Calculated properties

We ran r2SCAN on GeNiSr (001) [#62] (top layer Sr, then Ge) and found that its surface energy σ is 0.64 J m⁻².
We ran r2SCAN on Ga5NSr6 (10-14) [#167] (top layer Sr, then Sr and 2 Ga) and found that its surface energy σ is 0.65 J m⁻².
We ran r2SCAN on ordered W0.25Mo0.75 (20-1) [#12] (top layer Mo, then Mo, W, Mo, Mo, Mo, Mo, W and W) and found that its surface energy σ is 3.73 J m⁻².
When C2V3 (0001) [#167] (top layer C, then 3 V) is calculated with r2SCAN, the surface energy σ is 3.54 J m⁻².
We ran r2SCAN on Lu2O6W (10-1) [#13] (top layer 2 O, then W) and found that its surface energy σ is 1.39 J m⁻².
We ran r2SCAN on O7Sn2Zn3 (100) [#36] (top layer ZnO, then O) and found that its surface energy σ is 1.17 J m⁻².
We ran r2SCAN on GaN3Sr3 (10-11) [#176] (top layer Sr, then N) and found that its surface energy σ is 0.88 J m⁻².
We ran r2SCAN on the (001) surface of La4Sn2O [I4/mmm] (ending in La over Sn) and found that its surface energy σ is 0.50 J m⁻².
We ran r2SCAN on BMnW (100) [#62] (top layer B, then Mn) and found that its surface energy σ is 3.35 J m⁻².
We ran r²SCAN+U on GeMnO4 (010) [#65] (top layer O, then MnGeO2) and found that its surface energy σ is 1.08 J m⁻².
We ran r2SCAN on plutonium monosilicide (100) [#62] (top layer Pu, then Si) and found that its surface energy σ is 1.53 J m⁻².
We ran r2SCAN on GaGeNi (110) [#216] (top layer GaGeNi, then GaGeNi) and found that its surface energy σ is 1.23 J m⁻².
We ran r2SCAN on CoFeSn4 (110) [#97] (top layer a half-occupied layer of Sn, then Sn and FeCo) and found that its surface energy σ is 0.66 J m⁻².
When β-dicalcium silicate (10-1) [#14] (top layer 2 O, then O) is calculated with r2SCAN, the surface energy σ is 0.93 J m⁻².
We ran r2SCAN on the (010) surface of NiGe [C2/m] (ending in NiGe over NiGe) and found that its surface energy σ is 1.28 J m⁻².
We ran r2SCAN on O4Sn2Ti (100) [#135] (top layer Sn (out of SnO2), then 2 O (out of SnO2) and Sn) and found that its surface energy σ is 0.29 J m⁻².
When tysonite-type bismuth trifluoride (10-10) (top layer F, then BiF, F, F and BiF) is calculated with r2SCAN, the surface energy σ is 0.52 J m⁻².
We ran r2SCAN on vanadium diarsenide (10-1) [#12] (top layer As, then As and V) and found that its surface energy σ is 0.97 J m⁻².
We ran r2SCAN on Al2NiZr6 (10-10) [#189] (top layer Zr, then Al) and found that its surface energy σ is 1.89 J m⁻².
We ran r2SCAN on shandite-type Co3In2S2 (0001) (top layer a half-occupied layer of In, then S) and found that its surface energy σ is 0.79 J m⁻².
When Fe2Si3Zr3 (021) [#63] (top layer Zr, then Si) is calculated with r2SCAN, the surface energy σ is 2.16 J m⁻².
We ran r²SCAN+rVV10 on Ba2Ge2Te5 (010) [#33] (top layer Te, then GeTe, Te and Te) and found that its surface energy σ is 0.46 J m⁻².
When ordered ZnSn0.5Si0.5As2 (001) [#121] (top layer a half-occupied layer of Zn, then 2 As) is calculated with r2SCAN, the surface energy σ is 0.61 J m⁻².
We ran r²SCAN+U on CaO8V3 (101) [#12] (top layer O, then O and 2 O) and found that its surface energy σ is 0.49 J m⁻².